- TiO2 (P6222): PBE density 2.191 g/cm3, average nearest-neighbor distance 1.822 Å, unit cell dimension a 5.756 Å, c-axis length 6.327 Å, Ti-site bond length averaged over the 4 nearest neighbours 1.822 Å [experiment: TiO2 (orthorhombic): density 4170 kg/m³, or 4.17 g/cm³ (293 K)]